Calculated properties

Within rev-vdW-DF2, the band of the symmetric C-H stretch of CH3 bonded to N (one mode per cell) at the reacting site after the step SiMe3(NMe2) → SiMe3* + NMe2* on bare InAs(110) surface (1.6 nm² cell) (remark: not checked against measurements; the product may have lower forms) is found to have an infrared intensity I⊥ (per cell, field perpendicular to the surface plane) of 0.2 km/mol. Vanadium (V, which isn't a vacancy) on Hf's site in HfSiO4 (space group I41/amd) (in its lowest form at each charge) was studied in DD-r2SCAN (remark: not checked against measurements), where its charge-state transition level (-/2-) referenced to the VBM equals 5.84 eV, its pressure derivative of the (-1/-2) level position above the valence-band maximum equals 47 meV/GPa and its shift per unit pressure of the (-1/-2) trap depth measured from the conduction band edge, EC − ET equals -23 meV/GPa. Within r2SCAN, Si-doped wurtzite AlN with Si on 6.25% of cation sites and charge-compensating vacancies on 2.08% of cation sites ((0001) film at +2% biaxial strain, one quasi-random Al44Si3N48 cell, uniform polarization reversal through the layered hexagonal structure) (remark: the same calculation in r2SCAN+rVV10 missed its lab check; real films switch at far lower fields) is found to have an intrinsic coercive field from max. dE/dP along the path, forward switching of 29.1 MV/cm and an intrinsic coercive field for backward switching, from the steepest slope of the energy path of 29.1 MV/cm. An O atom (bonded to 1 Ga and 3 Zn; 2.94 Å from the defect) at an O vacancy holding two H (charge 0; as two H on metals; the missing O was bonded to 4 Zn; nearest metals Zn at 1.8 Å, Zn at 2.1 Å, Zn at 2.4 Å, Zn at 2.8 Å and Ga at 3.4 Å) in amorphous InGaZnO_x (In/Ga/Zn molar ratio 1/3/6) was studied in LAK on r2SCAN geometries (remark: such values missed their lab check; a learned potential made the glass; the sign means little, as η is near 1), where its ¹⁷O C_Q equals -2.04 MHz. Sr-doped anatase TiO₂ with 1 Sr substituting for Ti and 1 oxygen vacancy per 12 formula units (lowest arrangement found, stress-free) was studied in PBEsol (remark: the same calculation in r2SCAN+rVV10 missed its lab check; the rutile cell is probably only metastable; the rutile cell is partly reconstructed; the rutile cell can't hold a distortion that may lower it; the anatase cell is partly reconstructed; these methods wrongly put other TiO2 phases below rutile), where its total energy with respect to the rutile phase equals -52.6 meV per formula unit. Al on Ga's site next to interstitial N in wurtzite GaN (space group P63mc) (charge +3, atom: Ga with 4 N at 1.87 to 2.34 Å, 2.8 Å from the defect) was studied in PBEsol ΔSCF on r2SCAN geometries (remark: such values missed their lab check, which had only other elements), where its Ga 2p core-level shift (CLS) referenced to the ideal bulk crystal equals 1.79 eV. Within HSE06, a P vacancy with added H near the interface of Al2O3 on In-terminated InP(001) (2.0 Å into the InP from interface 1, the upper cation-terminated (001) face of InP against Al2O3) (remark: one site in one model; includes a wider rearrangement of the stack; not checked against measurements) is found to have a hydrogen binding energy (positive when bound, relative to the free atom) for a charge-conserving reaction at q = +1 of 1.29 eV, a hydrogen binding energy (positive when bound, relative to the free atom) for a charge-conserving reaction at q = 0 of 2.45 eV and a binding energy with respect to free atomic hydrogen for a Fermi level at the InP conduction-band edge (positive means favourable) of 2.39 eV. the reaction SiH3CH3* → SiH2CH3* + H* on Si-terminated PtSi(011) (axes b < a < c) precovered with 4.4 PF3 per nm² (1.58 nm² cell) was studied in rev-vdW-DF2 (remark: this method missed its lab check on clean surfaces' barriers; the layer has a lower arrangement that the search missed; counts from the reactant's rearranged layer; the search may have missed a lower arrangement of the layer; any barrier to entering the layer is left out), where its energy of the activated complex relative to the reactant in the gas phase equals 0.28 eV.